Computed values

CdSbO2Br(130) surface (space group No. 63) by r2SCAN (remark: perhaps lowered by a distortion) => specific surface energy 0.3 J/m²
half-Heusler MgAuSn (space group F-43m), (100) surface by r2SCAN => specific surface energy 1.0 J/m²
LiCu3Ge2O6 (space group No. 167) by r2SCAN => bulk modulus 152 GPa
FeCoB2 (space group No. 26) by r²SCAN, quasi-harmonic to first order => direction-averaged linear expansion coefficient αL(300 K) computed with the r2SCAN functional 8.9 10⁻⁶/K, average linear thermal expansion coefficient from 300 to 1000 K calculated with r2SCAN 11.0 10⁻⁶/K, r2SCAN Grüneisen parameter γ at room temperature 1.79, thermal pressure coefficient αK_T at room temperature calculated with r²SCAN 6.94 MPa/K
Pb2BiCu3O7 (space group No. 47), gap: HSE06 by r²SCAN, with independent particles => thickness giving an optical density (OD) of 3 at a wavelength of 193 nm 67 nm, film refractive index at 193 nm 1.91, extinction coefficient k of the film at 193 nm 1.58
Cs2VSe3 (space group Cmcm) by r2SCAN => D_calc 4.43 g/cc, energy relative to competing phases 27 meV atom⁻¹, cohesive energy (E_coh) 3.54 eV/atom
Pt2HfO6 (space group No. 65) by r2SCAN => formation enthalpy -1.6 eV/atom
Mg13HgSi7 (space group No. 146) by r2SCAN => bulk modulus 59 GPa
ordered AsTe0.5S0.5 (space group No. 44) by r²SCAN+rVV10 => theoretical energy band gap 0.0 eV
CuAlTe2 (space group I-42d), (101) surface by r2SCAN => specific surface energy 0.4 J/m²
hexagonal GST-147 by r²SCAN+rVV10 => bulk modulus 34 GPa
Sc12Ti5N18(-223) surface (space group No. 2) by r2SCAN => specific surface energy 1.3 J/m²
ordered AlAs0.5P0.5(113) surface (space group No. 115) by r2SCAN => specific surface energy 1.2 J/m²
LiCa3Al6O12 (space group No. 35) by r2SCAN => D_calc 2.19 g/cc, energy relative to competing phases 88 meV atom⁻¹, cohesive energy (E_coh) 6.00 eV/atom
VWRu4CuGe (space group No. 123) by r2SCAN => volume 14 Å3/atom
La2FeInO6 (space group No. 12) by r²SCAN+U => formation enthalpy -2.8 eV/atom
Sc2Mo2C3 (space group No. 12), spin-orbit: if heavy by r²SCAN with the coupling to phonons => Sommerfeld constant from r2SCAN with any spin-orbit coupling correction included 6.23 mJ/(mol K²)
Pb2AlTaO6(211) surface (space group No. 225) by r2SCAN => specific surface energy 0.9 J/m²
FeTi6SbO16 (space group No. 3) by r²SCAN+U, with HSE06's ε∞ => static relative permittivity 41
SrCaZn2O2Te2 (space group No. 156) by r2SCAN => theoretical Eg^dir 2.32 eV
Li2MgSiS4 (space group No. 7) by r²SCAN+rVV10 => theoretical Eg^dir 3.94 eV
TiV2Cu (space group No. 129) by r2SCAN => net magnetic moment μ 0.0 μB/atom
K4Cu3O2(BO3) (space group No. 62) by r²SCAN+U => shear elastic modulus 12 GPa, E 33 GPa
La2YMg2 (space group I4/mmm) by r2SCAN => formation enthalpy -0.1 eV/atom